Calculated properties

Compound & System & Functional & Remark & Log10 of the net rate per site in s⁻¹, ignoring competing reactions (150 °C) & Log10 of the net rate per site in s⁻¹, ignoring competing reactions (250 °C) & Log10 of the net rate per site in s⁻¹, ignoring competing reactions (350 °C) \\
\hline
a-HfO$_2$ slab with 6.7 surface OH per nm² & reaction [C3H7O]* + Hf(NMe2)4 → NMe2* + [C3H7O]Hf(NMe2)3 (Hf(NMe2)4 = tetrakis(dimethylamido)hafnium) at a full inhibitor layer of isopropanol (bound by iPrOH + OH* → C3H7O* + H2O; 5.0 per nm²), less one molecule per cell,, at a gas pressure of 10 Pa, in a 1.19 nm² simulation cell & transition-state theory on HSE06-D3(BJ)//r2SCAN+rVV10 & not checked against measurements; an unconfirmed saddle; one patch of a glass that a learned potential made; with estimated vibrations & -38.0 & -32.2 & -28.2 \\